Computed values

compound & symmetry & case & functional & result \\
\hline
ordered In0.25Al0.75 & Cmmm & - & DFT-PBEsol & lowest optical phonon frequency at Γ (imaginary shown as negative) 40.51 cm^-1 \\
CdHg3S2Se2 & P3m1 & - & Stillinger-Weber (force field) & lowest optical phonon frequency at Γ (imaginary shown as negative) 36.06 cm^-1 \\
cubic GeTiO3 & - & - & DFT-PBEsol & lowest optical phonon frequency at Γ (imaginary shown as negative) -242.6 cm^-1; ⟨ε∞⟩ 9.740; n_avg (long-wavelength limit, mean over directions) 3.121; birefringence (ne − no) 0.000 \\
SnGe3 & P-3m1 & +4.5% biaxial strain in the (0001) plane & GFN1-xTB (tight binding) & lowest optical phonon frequency at Γ (imaginary shown as negative) 33.81 cm^-1 \\
alpha-Ti & P63/mmc & - & GFN1-xTB (tight binding) & lowest optical phonon frequency at Γ (imaginary shown as negative) 152.0 cm^-1 \\
MgCd2S2Se & P3m1 & -2.4% biaxial strain in the (11-20) plane & DFT (LDA) & lowest optical phonon frequency at Γ (imaginary shown as negative) 30.77 cm^-1 \\
hcp ruthenium metal & - & -3.6% (11-20) biaxial strain & WC & lowest optical phonon frequency at Γ (imaginary shown as negative) 220.5 cm^-1 \\
IrPtAl2 & P4/mmm & (001) plane strained biaxially by +3%, remaining dimensions unchanged & SevenNet-0 (machine-learned potential) & lowest optical phonon frequency at Γ (imaginary shown as negative) -53.10 cm^-1 \\
Cd2ZnS2Se & P3m1 & - & PET-OMAD-S (machine-learned potential) & lowest optical phonon frequency at Γ (imaginary shown as negative) 32.21 cm^-1 \\
WTeO6 & P4/mmm & - & PET-OMat-S (machine-learned potential) & lowest optical phonon frequency at Γ (imaginary shown as negative) 53.17 cm^-1 \\
Na4RuO4 & I4/m & - & MACE-MPA-0 (machine-learned potential) & lowest optical phonon frequency at Γ (imaginary shown as negative) 138.7 cm^-1 \\
ordered InP0.5As0.5 & P-4m2 & [001] axis strained uniaxially by +2% & SevenNet-l3i5+D3(BJ) (machine-learned potential) & lowest optical phonon frequency at Γ (imaginary shown as negative) 64.48 cm^-1 \\
aluminum antimonide (AlSb) & F-43m & [111] axis strained uniaxially by -1% & DFT-PBE & lowest optical phonon frequency at Γ (imaginary shown as negative) 305.9 cm^-1 \\
MgCdSSe & R3m & - & vdW-DF & lowest optical phonon frequency at Γ (imaginary shown as negative) 50.28 cm^-1 \\
GePbCSn & Pmm2 & - & PET-OMat-S (machine-learned potential) & lowest optical phonon frequency at Γ (imaginary shown as negative) 56.10 cm^-1 \\
SnSi5 & I-4m2 & - & PET-OMat-S (machine-learned potential) & lowest optical phonon frequency at Γ (imaginary shown as negative) 87.33 cm^-1 \\